Computed values

1. tetragonal WRu2Co in P4/mmm, no. 123: DFT-PBE elastic-constant Debye temperature TD 477.4 K
2. Cs2AuO4 in I4/mmm: SevenNet-l3i5 (machine-learned potential) (remark: without LO-TO splitting) highest optical phonon frequency at Γ 645 cm-1
3. TiV in P-6m2: MACE-MPA-0 (machine-learned potential) (remark: without LO-TO splitting) highest optical phonon frequency at Γ 107 cm-1
4. monoclinic Ti2SiGe in P21/m, no. 11: r2SCAN+D3(BJ) mean density of states in a window of roughly ±0.4 eV centred on EF 0.417 states/eV per atom
5. rhombohedral Ti4NbN5 in R-3m, no. 166, [0001] axis strained uniaxially by +1.6%: GFN1-xTB (tight binding) energy relative to the unstrained structure 1.845 meV per atom, uniaxial stress (tension positive) 4.167 GPa
6. tetragonal SnMgS2 in P4mm, no. 99: vdW-DF-cx calculated smallest valence-to-conduction band gap at the same k-point 1.006 eV
7. cubic KCaZrTaO6 in F-43m, no. 216, under an applied pressure of 6 GPa: HSE06@PBE calculated smallest valence-to-conduction band gap at the same k-point 4.673 eV
8. trigonal In7AlN3Sb5 in P3m1, no. 156: DFT-PBEsol formation enthalpy 0.21 eV/atom
9. schafarzikite-type NiSb2O4: DFT (LDA) (remark: not the ground state) max. atomic spin moment ms 1.512 μB
10. trigonal InGaAsSb in P3m1, no. 156: DFT (LDA) formation enthalpy -0.14 eV/atom
11. PdCuIn in P3m1: DFT-PBE mean density of states in a window of roughly ±0.2 eV centred on EF 0.375 states/eV per atom, ⟨vF⟩ 8.060 10⁵ m/s
12. ZnAl2O4 spinel in Fd-3m, +3% biaxial strain in the (001) plane: revPBE (remark: doubtful) hole eff. mass (directional harmonic avg.) 0.946 m0
13. Sn3CO8 in C2: DFT (r2SCAN) calculated smallest valence-to-conduction band gap at the same k-point 2.394 eV
14. monoclinic WMo3STe7 in Pm, no. 6: optB88-vdW formation enthalpy -0.19 eV/atom
15. cubic perovskite cesium cadmium fluoride: DFT-PBE effective mass of electrons 0.41 m0
16. trigonal SnSiC2 in P3m1, no. 156: DFT-PBEsol static εr 12.0